{"formula": "gaseous Al(acac)", "case": "name: (acetylacetonato)aluminium", "xc": "binary-encounter-Bethe (BEB) theory on Hartree-Fock orbitals with an ωB97M-V threshold", "remark": "this method missed its lab check", "maximum total electron ionization cross section σ_max [Å²]": 16.5}
{"formula": "gaseous RhCp(CO)(PMe3)", "case": "name: carbonyl(cyclopentadienyl)(trimethylphosphine)rhodium", "xc": "binary-encounter-Bethe (BEB) theory on G0W0 levels//ωB97X-D3(BJ)", "remark": "not checked against measurements", "maximum total electron ionization cross section σ_max [Å²]": 36.7, "electron energy at the ionization cross section maximum [eV]": 72}
{"formula": "gaseous GeCl2", "case": "name: germanium dichloride", "xc": "binary-encounter-Bethe (BEB) theory on G0W0 levels//ωB97X-D3(BJ)", "remark": "this method missed its lab check", "maximum total electron ionization cross section σ_max [Å²]": 10.6}
{"formula": "gaseous InMe2(iPr-amd)", "case": "name: (N,N'-diisopropylacetamidinato)dimethylindium", "xc": "binary-encounter-Bethe (BEB) theory on G0W0 levels//ωB97X-D3(BJ)", "remark": "this method missed its lab check", "maximum total electron ionization cross section σ_max [Å²]": 38.9}
{"formula": "gaseous Y(NMe2)2(OH)", "case": "name: bis(dimethylamido)(hydroxo)yttrium", "xc": "binary-encounter-Bethe (BEB) theory on G0W0 levels//ωB97X-D3(BJ)", "remark": "not checked against measurements", "maximum total electron ionization cross section σ_max [Å²]": 25.2, "electron energy at the ionization cross section maximum [eV]": 74}
{"formula": "gaseous AlMe(hfac)", "case": "name: (hexafluoroacetylacetonato)(methyl)aluminium", "xc": "binary-encounter-Bethe (BEB) theory on Hartree-Fock orbitals with an ωB97M-V threshold", "remark": "this method missed its lab check", "maximum total electron ionization cross section σ_max [Å²]": 20.0}
{"formula": "gaseous SbO2Br", "case": "name: bromodioxoantimony", "xc": "binary-encounter-Bethe (BEB) theory on G0W0 levels//ωB97X-D3(BJ)", "remark": "this method missed its lab check", "maximum total electron ionization cross section σ_max [Å²]": 10.8}
{"formula": "gaseous SnF(OH)2", "case": "name: fluorodihydroxotin", "xc": "binary-encounter-Bethe (BEB) theory on Hartree-Fock orbitals with an ωB97M-V threshold", "remark": "this method missed its lab check", "maximum total electron ionization cross section σ_max [Å²]": 7.46}
{"formula": "gaseous SiFCl", "case": "name: chlorofluorosilylene", "xc": "binary-encounter-Bethe (BEB) theory on G0W0 levels//ωB97X-D3(BJ)", "remark": "this method missed its lab check", "maximum total electron ionization cross section σ_max [Å²]": 7.40}
{"formula": "gaseous CFClI2", "case": "name: chlorofluorodiiodomethane", "xc": "binary-encounter-Bethe (BEB) theory on G0W0 levels//ωB97X-D3(BJ)", "remark": "this method missed its lab check", "maximum total electron ionization cross section σ_max [Å²]": 16.4}
{"formula": "gaseous RuHF3", "case": "name: trifluorohydridoruthenium", "xc": "binary-encounter-Bethe (BEB) theory on G0W0 levels//ωB97X-D3(BJ)", "remark": "not checked against measurements; a ground state's spin is unsure", "maximum total electron ionization cross section σ_max [Å²]": 9.04, "electron energy at the ionization cross section maximum [eV]": 104}
{"formula": "gaseous Ge2H6", "case": "name: digermane", "xc": "binary-encounter-Bethe (BEB) theory on G0W0 levels//ωB97X-D3(BJ)", "remark": "this method missed its lab check", "maximum total electron ionization cross section σ_max [Å²]": 9.94}
{"formula": "gaseous AlH2(iPr)", "case": "name: dihydrido(isopropyl)aluminium", "xc": "binary-encounter-Bethe (BEB) theory on Hartree-Fock orbitals with an ωB97M-V threshold", "remark": "this method missed its lab check", "maximum total electron ionization cross section σ_max [Å²]": 12.3}
{"formula": "gaseous C2F5CH=CH2", "case": "name: 3,3,4,4,4-pentafluoro-1-butene", "xc": "binary-encounter-Bethe (BEB) theory on G0W0 levels//ωB97X-D3(BJ)", "remark": "this method missed its lab check", "maximum total electron ionization cross section σ_max [Å²]": 13.2}
{"formula": "gaseous AlH2I", "case": "name: dihydridoiodoaluminium", "xc": "binary-encounter-Bethe (BEB) theory on G0W0 levels//ωB97X-D3(BJ)", "remark": "this method missed its lab check", "maximum total electron ionization cross section σ_max [Å²]": 9.69}
{"formula": "gaseous FeF2", "case": "name: iron difluoride", "xc": "binary-encounter-Bethe (BEB) theory on G0W0 levels//ωB97X-D3(BJ)", "remark": "not checked against measurements", "maximum total electron ionization cross section σ_max [Å²]": 6.03, "electron energy at the ionization cross section maximum [eV]": 118}
{"formula": "gaseous Ga(OEt)2", "case": "name: diethoxogallium", "xc": "binary-encounter-Bethe (BEB) theory on G0W0 levels//ωB97X-D3(BJ)", "remark": "this method missed its lab check", "maximum total electron ionization cross section σ_max [Å²]": 18.5}
{"formula": "gaseous GaMe2(CH2SiMe3)", "case": "name: dimethyl(trimethylsilylmethyl)gallium", "xc": "binary-encounter-Bethe (BEB) theory on G0W0 levels//ωB97X-D3(BJ)", "remark": "this method missed its lab check", "maximum total electron ionization cross section σ_max [Å²]": 26.2}
{"formula": "gaseous Mo(C2H4)(CO)4", "case": "name: tetracarbonyl(ethylene)molybdenum", "xc": "binary-encounter-Bethe (BEB) theory on G0W0 levels//ωB97X-D3(BJ)", "remark": "not checked against measurements", "maximum total electron ionization cross section σ_max [Å²]": 24.0, "electron energy at the ionization cross section maximum [eV]": 81}
{"formula": "gaseous TiCpMe3", "case": "name: (cyclopentadienyl)trimethyltitanium", "xc": "binary-encounter-Bethe (BEB) theory on G0W0 levels//ωB97X-D3(BJ)", "remark": "not checked against measurements", "maximum total electron ionization cross section σ_max [Å²]": 26.6, "electron energy at the ionization cross section maximum [eV]": 71}
{"formula": "gaseous HNC", "case": "name: hydrogen isocyanide", "xc": "binary-encounter-Bethe (BEB) theory on G0W0 levels//ωB97X-D3(BJ)", "remark": "this method missed its lab check", "maximum total electron ionization cross section σ_max [Å²]": 3.72}
{"formula": "gaseous Sn(nBu)Cl3", "case": "name: butyltrichlorotin", "xc": "binary-encounter-Bethe (BEB) theory on G0W0 levels//ωB97X-D3(BJ)", "remark": "this method missed its lab check", "maximum total electron ionization cross section σ_max [Å²]": 25.1}
{"formula": "gaseous PtCl", "case": "name: platinum monochloride", "xc": "binary-encounter-Bethe (BEB) theory on G0W0 levels//ωB97X-D3(BJ)", "remark": "not checked against measurements", "maximum total electron ionization cross section σ_max [Å²]": 11.2, "electron energy at the ionization cross section maximum [eV]": 69}
{"formula": "gaseous PtCpMe3", "case": "name: (cyclopentadienyl)trimethylplatinum", "xc": "binary-encounter-Bethe (BEB) theory on G0W0 levels//ωB97X-D3(BJ)", "remark": "not checked against measurements", "maximum total electron ionization cross section σ_max [Å²]": 30.1, "electron energy at the ionization cross section maximum [eV]": 70}
{"formula": "gaseous SnH3(vinyl)", "case": "name: trihydrido(vinyl)tin", "xc": "binary-encounter-Bethe (BEB) theory on G0W0 levels//ωB97X-D3(BJ)", "remark": "this method missed its lab check", "maximum total electron ionization cross section σ_max [Å²]": 10.6}
{"formula": "gaseous Pd(allyl)(NH2)", "case": "name: (allyl)(amido)palladium", "xc": "binary-encounter-Bethe (BEB) theory on G0W0 levels//ωB97X-D3(BJ)", "remark": "not checked against measurements", "maximum total electron ionization cross section σ_max [Å²]": 18.2, "electron energy at the ionization cross section maximum [eV]": 74}
{"formula": "gaseous AlMe(CF3)", "case": "name: methyl(trifluoromethyl)aluminium", "xc": "binary-encounter-Bethe (BEB) theory on Hartree-Fock orbitals with an ωB97M-V threshold", "remark": "this method missed its lab check", "maximum total electron ionization cross section σ_max [Å²]": 9.87}
{"formula": "gaseous SiCl3(OMe)", "case": "name: trichloro(methoxy)silane", "xc": "binary-encounter-Bethe (BEB) theory on G0W0 levels//ωB97X-D3(BJ)", "remark": "this method missed its lab check", "maximum total electron ionization cross section σ_max [Å²]": 16.8}
{"formula": "gaseous SbF2Br", "case": "name: bromodifluoroantimony", "xc": "binary-encounter-Bethe (BEB) theory on G0W0 levels//ωB97X-D3(BJ)", "remark": "this method missed its lab check", "maximum total electron ionization cross section σ_max [Å²]": 9.95}
{"formula": "gaseous GaMe3(NMe3)", "case": "name: trimethyl(trimethylamine)gallium", "xc": "binary-encounter-Bethe (BEB) theory on G0W0 levels//ωB97X-D3(BJ)", "remark": "this method missed its lab check", "maximum total electron ionization cross section σ_max [Å²]": 24.7}
{"formula": "gaseous Zn(O2CH)2", "case": "name: bis(formato)zinc", "xc": "binary-encounter-Bethe (BEB) theory on G0W0 levels//ωB97X-D3(BJ)", "remark": "this method missed its lab check", "maximum total electron ionization cross section σ_max [Å²]": 12.2}
{"formula": "gaseous P(tBu)Cl2", "case": "name: (tert-butyl)dichlorophosphine", "xc": "binary-encounter-Bethe (BEB) theory on Hartree-Fock orbitals with an ωB97M-V threshold", "remark": "this method missed its lab check", "maximum total electron ionization cross section σ_max [Å²]": 19.5}